| Compound | Symmetry | Method | G-modulus [GPa] | Modulus of elasticity [GPa] | measured |
|---|---|---|---|---|---|
| Fe4GeSi4 | P4mm | DFT-r2SCAN | 132 | 330 | - |
| NiGa | P2_13 | DFT-r2SCAN | 70 | 185 | - |
| BC2N | P-6m2 | r2SCAN+rVV10 | 116 | 279 | BC2N (cubic (c-BC2N)): shear modulus = 238 GPa (polycrystal, nanostructure, nanocrystalline, Brillouin scattering) |
| Sr3Ni2O6 | R-3c | DFT-r2SCAN | 71 | 181 | - |
| MgFe2Ni3Sb3 | P3m1 | DFT-r2SCAN | 50 | 131 | - |
| ZrCrGe | Pnma | DFT-r2SCAN | 77 | 192 | - |
| HgCdTe2 | R3m | r2SCAN+rVV10 | 13 | 36 | - |
| Co3Rh5 | R-3m | DFT-r2SCAN | 114 | 295 | - |
| MnFe2O4 | Imma | r2SCAN+U | 71 | 190 | - |
| CuAl2-type dimanganese boride | - | DFT-r2SCAN | 175 | 413 | - |
| nickel pyrovanadate (Ni2V2O7) | P2_1/c | r2SCAN+U | 58 | 150 | - |
| Mo2Te3Se | P3m1 | r2SCAN+rVV10 | 31 | 75 | - |
| CuTaF6 | R-3 | r2SCAN+U | 9 | 23 | - |
| TiTcO4 | P1 | r2SCAN+U | 95 | 253 | - |
| Mn3CoRu4 | P-3m1 | DFT-r2SCAN | 95 | 246 | - |
| Co3Cu5 | Pmmm | DFT-r2SCAN | 68 | 181 | - |